Computed values

Task: estimate the r²SCAN+rVV10 result for a surface Y atom (bonded to 5 O, and to Cl of the adsorbate; 1.3 Å below the adsorbate-free surface's top heavy atom; one of 2 alike) beside intact adsorbed MoO2Cl2 on clean (111) facet of bixbyite-structured Y2O3 (adsorbate coverage of 0.52 per nm²) (remark: partly dissociated, with a bond stretched by over 18%; at best metastable, as a reacted form is lower).
Answer: shortest Y–O bond length 2.13 angstrom, max. Y-O bond distance 2.51 angstrom and bond length between surface Y and adsorbate Cl 2.77 angstrom